First-principles data

the reaction CH2C* + O* → CHC* + OH* on Ru(0001) was studied in harmonic transition-state theory on optB88-vdW//rev-vdW-DF2 (remark: the same calculation in rev-vdW-DF2 missed its lab check on barriers), where its base-10 logarithm of the per-site forward rate constant in s⁻¹ at 200 °C and unit coverages equals -5.4, its base-10 logarithm of the per-site forward rate constant in s⁻¹ at 300 °C and unit coverages equals -2.2, its base-10 logarithm of the per-site forward rate constant in s⁻¹ at 400 °C and unit coverages equals 0.1 and its log10 of the backward rate constant in site⁻¹ s⁻¹ at 300 °C and unit coverages equals 3.4.
Within r2SCAN with HSE06 band edges, beryllium-site phosphorus in bromellite (BeO) (optimal growth conditions for doping, P at 0 eV and Be at -2.5 eV on a chemical-potential scale where the pure elements are 0) (remark: not checked against measurements) is found to have a defect formation energy of the +1 charge state for EF at the valence band edge of 2.08 eV, a defect formation energy of the 0 charge state for EF at the valence band edge of 7.80 eV, a defect formation energy of the -1 charge state for EF at the valence band edge of 13.80 eV, a defect formation energy of the -2 charge state for EF at the valence band edge of 20.68 eV and a midgap formation energy of 6.87 eV.
TiBr* → Ti* + Br* on Si-terminated TiSi₂(111) in the C54 structure was studied in harmonic transition-state theory on optB88-vdW//rev-vdW-DF2 (remark: the same calculation in rev-vdW-DF2 missed its lab check on barriers), where its log10 of the forward rate constant in s⁻¹ at 200 °C equals 1.4, its log10 of the forward rate constant in s⁻¹ at 300 °C equals 3.5, its log10 of the forward rate constant in s⁻¹ at 400 °C equals 4.8 and its log10 of the backward rate constant in site⁻¹ s⁻¹ at 300 °C and unit coverages equals 13.0.
Within ωB97X-D3(BJ), gaseous PH2(iPr)⁺ (doublet, cation of: isopropylphosphine) is found to have a center-to-ligand P-H separation of 1.407 Å, a center-to-ligand P-C separation of 1.804 Å, a minimum C-P-H angle of 113 °, a largest ∠C–P–H of 114 ° and an angle between two P–H bonds of 108 °.
Within ωB97M-V without VV10//ωB97X-D3(BJ), gaseous HfCl4(NCMe) (name: (acetonitrile)tetrachlorohafnium) (remark: not checked against measurements) is found to have a rotationally averaged electronic polarisability in the static limit of 18.8 Å^3.
Li2RhGa (space group F-43m) was studied in r²SCAN (remark: not checked against measurements), where its electron-phonon coupling constant λ equals 0.314, its λtr equals 0.333 and its logarithmic mean phonon energy, ω_log equals 16.7 meV.
the O-site N dopant in amorphous InGaZnO (In/Ga/Zn = 1/3/2) (parent site O, CN = 3: Ga (1.87 Å), In (2.07 Å), In (2.07 Å)) was studied in HSE06 (relaxed in HSE06) (remark: a learned potential made the glass; not checked against measurements, and a related check on crystals missed; one site in one model), where its (0/+) donor level below the conduction band equals 1.95 eV, its (−/0) acceptor level below the conduction band equals 0.65 eV, its (−/+) transition level above the valence band equals 1.58 eV, its (0/+) donor level above the valence band equals 0.93 eV and its (−/0) acceptor level above the valence band equals 2.23 eV.
Within r²SCAN, the Ga-In pair (Ga on Ag's site and In on Ag's site) in Ag (space group Fm-3m) (108-site supercell) is found to have a d(Ga–In) in the lowest-energy structure found of 5.04 Å.
An ordered monolayer of the carboxylic acid C12H24O3 (R-COOH → RCOO* + H*, R = 11-hydroxyundecyl, H* on a surface anion) on bare α-Al2O3(0001) (2.56 molecules per nm², 1 per cell) was studied in rev-vdW-DF2, where its number of gauche defects in the tails equals 0 per cell, its ⟨N_bonds⟩ (molecule–surface) equals 2 per molecule and its mean O_ads–Al_surf bond length equals 1.88 Å.
Within PBE0-D3(BJ)//ωB97X-D3(BJ), the gas-phase dissociation Al(allyl)3 → Al(allyl)2 + allyl (remark: not checked against measurements) is found to have a bond strength (BDE, 0 K) of 2.53 eV.
Within B2GP-PLYP-D3(BJ)//ωB97X-D3(BJ), the gas-phase dissociation AlBr3(SMe2) → AlBr2(SMe2) + Br (remark: not checked against measurements) is found to have a bond strength (BDE, 0 K) of 4.49 eV.
Within r²SCAN, niobium on a copper site at a coherent twin boundary (CTB) on (111) in Cu (space group Fm3̄m) is found to have a Bader charge on Nb at the site closest to the fault plane of 1.11 e, a d_min(Nb–X) at the site nearest the fault plane, X = any neighboring atom of 2.587 Å, a QTAIM charge of Nb at a site remote from the fault of 1.10 e, a Nb nearest-neighbour distance far from the fault plane of 2.587 Å and a defect relaxation volume away from the fault, in the bulk-like region of 8.2 Å^3.
an isolated pair of neutral K and Tc atoms (lowest electronic state found, relative to the separate atoms) was studied in scalar-relativistic LDA (remark: not checked against measurements), where its V(r = 1.2 Å) equals 47.11 eV, its V(r = 1.3 Å) equals 30.69 eV, its V(r = 1.4 Å) equals 19.60 eV, its V(r = 1.5 Å) equals 12.02 eV, its V(r = 1.6 Å) equals 7.020 eV and its V(r = 1.8 Å) equals 1.946 eV.
Fluorine displaced off-center from the aluminum lattice site in Al₃Zr (space group I4/mmm) (Al on 4d in the ideal crystal, tetragonal D0_23 polymorph) was studied in LAK + defect scattering theory (remark: not checked against measurements), where its direction-averaged residual resistivity per atomic percent in the dilute limit equals 44.5 μΩ cm per at.%.
Within HSE06, hydrogen interstitial defect in a-In-Zn-O, In/Zn = 1/2 (mean of the values at the individual sites) (remark: a learned potential made the glass; not checked against measurements) is found to have a minimum one-hop energy barrier, proton to another O atom, q = +1 of 0.80 eV.
the elementary step NH₂* → NH* + H* on the Si termination of tetragonal MoSi₂(112) at 9.7 nm⁻² N precoverage (in-plane cell area 1.24 nm²) was studied in harmonic transition-state theory on RPBE//rev-vdW-DF2 (remark: the surface itself rearranges; the layer has a lower arrangement that the search missed; the barrier may be too high, as the path starts above the reactants' lowest state; may include a further rebuilding of the surface; the barrier may be too low, as DFT didn't follow the whole path), where its log10 of the forward rate constant in s⁻¹ at 200 °C equals -10.4, its log10 of the forward rate constant in s⁻¹ at 300 °C equals -6.5 and its log10 of the forward rate constant in s⁻¹ at 400 °C equals -3.7.